trigonal Te by DFT (PBEsol) => lowest zone-center optical phonon frequency (negative if imaginary) 80.28 cm-1
SiGa in F-43m by DFT (PBE) => average DOS within approximately ±0.2 eV of the Fermi level 0.618 states/eV per atom, average Fermi velocity 7.263 10⁵ m/s, total energy with respect to the I-4m2 structure 68.78 meV/atom
InAlPSb in R3m by rVV10 => theoretical bandgap energy 0.00 eV
SrCl₂ in Pnnm, orthorhombic by WC => lowest zone-center optical phonon frequency (negative if imaginary) 13.66 cm-1
Zr2HfSiO8 in I-4 by MACE-MPA-0+D3(BJ) (machine-learned potential) => B0 214 GPa
In₃GaSe₃S in P3m1, trigonal, 4 GPa by HSE06@PBE => theoretical bandgap energy 1.26 eV
CoNiO₂ in P2/m, monoclinic by DFT (PBEsol) (remark: doubtful) => average DOS within approximately ±0.4 eV of the Fermi level 0.881 states/eV per atom
Pt2Cu3 in I4/mmm by DFT (r2SCAN) => theoretical bandgap energy 0.00 eV
Fe₂PdMn in P3m1, trigonal, under biaxial strain of +2% in the (0001) plane by rVV10 (remark: not the ground state; doubtful) => average DOS within approximately ±0.2 eV of the Fermi level 1.263 states/eV per atom, average Fermi velocity 2.460 10⁵ m/s, spin polarization P close to the Fermi level -24.36 %, maximum spin magnetic moment on a single atom 2.643 Bohr magnetons, strain energy per atom -8.915 meV/atom, mean biaxial stress (tension positive) 4.559 GPa
ordered PbGe₀.₅Si₀.₅ in C222, orthorhombic by DFT (r2SCAN) => cell volume per atom 24.9 Å3/atom
Ga₂Al₂PAs₃ in P-4m2, tetragonal, under biaxial strain of +0.5% in the (001) plane by DFT (r2SCAN) => cell volume per atom 22.3 Å3/atom
SnBi₂S₆ in R3, rhombohedral by PBE+D3(BJ) => theoretical bandgap energy 0.00 eV
ordered Ge₀.₅Si₀.₅O₂ in Cmmm, orthorhombic, constrained to the ZrSiO₄ lattice by MACE-MPA-0 (machine-learned potential) => shear modulus (VRH average) 83.18 GPa, modulus of elasticity (Hill average) 179.4 GPa
K4BeP2 in R-3m by DFT (PBEsol) (remark: doubtful) => mean electronic dielectric constant ε∞ 4.417, orientationally averaged refractive index in the long-wavelength limit 2.102
Ca₃Mn₃SiGe₂ in P6₃/mmc, hexagonal by DFT (PBE) => cell volume per atom 21.6 Å3/atom
Y3Sc2InN6 in Cm by DFT (PBEsol) => theoretical lowest direct bandgap 0.584 eV
Ru9Rh in P-6m2, +1.2% biaxial strain in the (0001) plane by DFT (r2SCAN) => cell volume per atom 13.8 Å3/atom
PbSi4CGe4 in R3m, at 3 GPa by DFT (LDA) => unit-cell edge length a 3.440 Å, lattice constant c 55.20 Å, mass per unit volume 5.478 g/cm^3, ⟨dNN⟩ 2.258 Å, mean Pb-site bond distance (CN = 4) 3.159 Å
MgGeNP in P3m1, trigonal, +2% axial strain along [11-20] at fixed cross-section by HSE06@PBE => theoretical lowest direct bandgap 2.718 eV
Ba₂Mn₃As₂O₂ in I-4m2, tetragonal, uniaxial strain ∥ [110]: -1% by hybrid DFT (HSE06) => magnetic moment per atom 0.55 μ_B/atom
BiSbTe₃, freestanding sheet, under an in-plane biaxial strain of +3% by DFT (PBEsol) => effective mass of electrons 0.08 m0
diamond (C), under biaxial strain of -1.5% in the (111) plane by DFT (PBEsol) => strain energy per atom 11.05 meV/atom, mean biaxial stress (tension positive) -20.49 GPa
cubic BP, under biaxial strain of -4.5% in the (111) plane by DFT (PBEsol) => lowest zone-center optical phonon frequency (negative if imaginary) 847.0 cm-1, mean electronic dielectric constant ε∞ 9.432, orientationally averaged refractive index in the long-wavelength limit 3.071, optical birefringence (extraordinary minus ordinary) 0.077 [lab value: unstrained BP (F-43m): refractive index 3; unstrained BP (zinc-blende, F-43m): electronic permittivity 8.2]
Ba2ZrTiSe6 in Pmm2 by SevenNet-l3i5 (machine-learned potential) => cell volume per atom 28.3 Å3/atom
WC in P63mc by DFT (PBE) => enthalpy of formation 0.46 eV per atom [lab value: WC (hexagonal, P-6m2): formation enthalpy -41 kJ/mol]
InBiPF, freestanding sheet by hybrid DFT (HSE06) => theoretical bandgap energy 0.79 eV
ordered Sn₀.₂Ge₀.₈Te in Cm, monoclinic, (001)-plane biaxial strain: +2.4%, cell clamped out of plane by DFT (r2SCAN) (remark: doubtful) => effective mass of electrons 0.23 m0
Hg₆TeS₂Se₃ in Cm, monoclinic by DFT (PBE) => avg. 1NN shell distance (Hg site) 3.044 Å
W₂MoO₉ in Cmmm, orthorhombic, uniaxial strain ∥ [010]: -2.4% by HSE06@PBE => theoretical bandgap energy 1.88 eV
BaSrTi₂O₆ in Fm-3m, cubic by SevenNet-l3i5 (machine-learned potential) => enthalpy of formation -3.11 eV per atom
InBN2 in R3m, at 8 GPa by DFT (r2SCAN) => theoretical lowest direct bandgap 1.226 eV
cubic CsPbF3 in Pm-3m by AM05 => theoretical lowest direct bandgap 2.905 eV